First-principles data

## monoclinic Bi₂O₃ (101̄)/tetragonal Sr₂TiO₄ (001)
r2SCAN+rVV10 results
work of separation W_sep: 0.67 J/m²
minimum interfacial distance: 2.25 Å
interface dipole (ID): 1.42 eV

## tetragonal Zr₃Si (100)/chalcopyrite MgGeP₂ (100)
r2SCAN+rVV10 results
remark: this method failed a lab check: work of separation
work of separation W_sep: 3.24 J/m²

## tetragonal TiGa₃ (101)/hexagonal WN (0001)
r2SCAN+rVV10 results
work of separation W_sep: 4.71 J/m²
minimum interfacial distance: 2.52 Å
work function difference (TiGa₃ minus WN): -0.76 eV

## cubic CdS (110)/orthorhombic perovskite YScO₃ (001)
r2SCAN+rVV10 results
work of separation W_sep: 1.30 J/m²
minimum interfacial distance: 2.26 Å
interface dipole (ID): 0.58 eV

## cubic MgSe₂ (100)/cubic perovskite RbCaF₃ (100)
r2SCAN+rVV10 results
work of separation W_sep: 0.52 J/m²
minimum interfacial distance: 1.97 Å
interface dipole (ID): 2.19 eV

## AgMg (110) bonded to 4H-type SiC (112̄0)
r2SCAN+rVV10 results
remark: this method failed its lab check
work of separation W_sep: 2.02 J/m²
work of adhesion Wad (at most 2γ_metal): 2.02 J/m²
Young–Dupré contact angle: 32 °

## cubic ZnSe (110)/monoclinic As₂Te₃ (201)
r2SCAN+rVV10 results
work of separation W_sep: 0.18 J/m²
minimum interfacial distance: 2.86 Å
interface dipole (ID): 0.34 eV

## cubic InAs (110)/post-perovskite CaPtO₃ (110)
r2SCAN+rVV10 results
work of separation W_sep: 1.75 J/m²
minimum interfacial distance: 1.80 Å
interface dipole (ID): -1.27 eV

## cubic Laves phase YRh₂ (110)/orthorhombic Si₂N₂O (110)
r2SCAN+rVV10 results
remark: this method failed a lab check: work of separation
work of separation W_sep: 2.51 J/m²

## tetragonal InGaAs₂ (100) [zincblende (110)]/orthorhombic MgTi₂O₅ (001)
r2SCAN+rVV10 results
work of separation W_sep: 0.52 J/m²
minimum interfacial distance: 2.24 Å
interface dipole (ID): 1.47 eV

## hexagonal CaIn₂P₂ (101̄0)/tetragonal InGaAs₂ (100) [zincblende (110)]
r2SCAN+rVV10 results
work of separation W_sep: 0.75 J/m²
minimum interfacial distance: 2.54 Å
interface dipole (ID): -0.88 eV

## tetragonal SnO₂ (110)/cubic CdSe (110)
r2SCAN+rVV10 results
work of separation W_sep: 0.49 J/m²
minimum interfacial distance: 2.23 Å
interface dipole (ID): 0.77 eV

## FeSi-type PdGa (111)/monoclinic Y₂SiO₅ (101̄)
r2SCAN+rVV10 results
remark: this method failed a lab check: work of separation
work of separation W_sep: 1.03 J/m²

## orthorhombic BaPd (010)/hexagonal CrSb (101̄1)
r2SCAN+rVV10 results
work of separation W_sep: 1.32 J/m²
minimum interfacial distance: 2.63 Å
work function difference (BaPd minus CrSb): -1.44 eV

## Na(110) on C(001) (diamond structure)
r2SCAN+rVV10 results
remark: this method failed its lab check
work of separation W_sep: 1.28 J/m²
work of adhesion Wad (at most 2γ_metal): 0.53 J/m²
Young–Dupré contact angle: 0 °

## tetragonal Sr₄As₂O (001)/rhombohedral IrF₃ (101̄1)
r2SCAN+rVV10 results
work of separation W_sep: 2.93 J/m²
minimum interfacial distance: 2.18 Å
interface dipole (ID): -2.58 eV

## delafossite PtCoO₂ (0001)/rhombohedral CaUO₄ (011̄2)
r2SCAN+rVV10 results
remark: this method failed a lab check: work of separation
work of separation W_sep: 2.39 J/m²

## Ni (111) bonded to Ta-ended tungsten carbide-type TaN (101̄1)
r2SCAN+rVV10 results
work of separation W_sep: 4.69 J/m²
work of adhesion Wad (at most 2γ_metal): 4.69 J/m²
Young–Dupré contact angle: 26 °
interfacial distance: 2.14 Å

## Ni (111) bonded to ZrO2-ended BaZrO₃ (001)
r2SCAN+rVV10 results
remark: this method failed a lab check: a work of adhesion's change between two substrates
work of separation W_sep: 1.56 J/m²
work of adhesion Wad (at most 2γ_metal): 1.56 J/m²
Young–Dupré contact angle: 112 °

## cubic Sc₂O₃ (110)/C-type Lu₂O₃ (110)
r2SCAN+rVV10 results
work of separation W_sep: 3.33 J/m²
minimum interfacial distance: 2.08 Å
interface dipole (ID): 0.74 eV

## rhombohedral Zr₃O (101̄1)/cubic Cu₃TaS₄ (100)
r2SCAN+rVV10 results
remark: this method failed a lab check: work of separation
work of separation W_sep: 2.16 J/m²

## tetragonal CdSnP₂ (110)/tetragonal ZnSnP₂ (110)
r2SCAN+rVV10 results
ideal work of separation: 1.79 J/m²
minimum distance across the interface: 2.37 Å
interfacial dipole step Δ_dip: -0.09 eV

## I41/amd Sn(100) on Pmmn RuB2(001)
r2SCAN+rVV10 results
work of separation W_sep: 2.87 J/m²
minimum interfacial distance: 2.40 Å
work function difference (Sn minus RuB₂): 0.44 eV

## Ag (111) bonded to LiF (110)
r2SCAN+rVV10 results
remark: this method failed a lab check: a work of adhesion's change between two substrates
work of separation W_sep: 0.47 J/m²
work of adhesion Wad (at most 2γ_metal): 0.47 J/m²
Young–Dupré contact angle: 128 °

## tetragonal Ni₃P (110)/orthorhombic Zn₂SnO₄ (001) [spinel (100)]
r2SCAN+rVV10 results
remark: this method failed a lab check: work of separation
work of separation W_sep: 1.62 J/m²

## Pnma Ni2Ge(001) on P2/c InTaO4(110)
r2SCAN+rVV10 results
remark: this method failed a lab check: work of separation
work of separation W_sep: 1.85 J/m²

## Fd-3m Pd13Te3(100) on Fm-3m ScN(100)
r2SCAN+rVV10 results
remark: this method failed a lab check: work of separation
work of separation W_sep: 2.34 J/m²

## F-43m InSb(110) on Fd-3m ZnAl2O4(110)
r2SCAN+rVV10 results
work of separation W_sep: 0.58 J/m²
minimum interfacial distance: 2.12 Å
interface dipole (ID): -0.30 eV

## Immm V3B4(001) on Pm-3m SrTiO3(100)
r2SCAN+rVV10 results
remark: this method failed a lab check: work of separation
work of separation W_sep: 2.61 J/m²

## Sr (111) bonded to TaC (110)
r2SCAN+rVV10 results
work of separation W_sep: 2.80 J/m²
work of adhesion Wad (at most 2γ_metal): 0.86 J/m²
Young–Dupré contact angle: 0 °
interfacial distance: 2.09 Å

## TaN (101̄0) [P6̄2m]/rhombohedral Bi₂Te₃ (0001)
r2SCAN+rVV10 results
remark: this method failed a lab check: work of separation
work of separation W_sep: 1.50 J/m²

## tetragonal Cs₂HgO₂ (001)/cubic CdS (110)
r2SCAN+rVV10 results
work of separation W_sep: 0.19 J/m²
minimum interfacial distance: 3.64 Å
interface dipole (ID): -1.68 eV